{"formula": "Al on Ga's site with added H near the interface of amorphous SiO2 on β-Ga2O3(-201)", "case": "2.5 Å deep, β-Ga2O3 side of interface 1", "xc": "TASK", "remark": "one site in one model; one charge is only metastable; involves a charge at which the stack's own anions bond to each other; its depth differs with its charge; the same calculation in HSE06 missed its lab check", "transition level above valence band of β-Ga2O3 (+3/+1) [eV]": -0.29}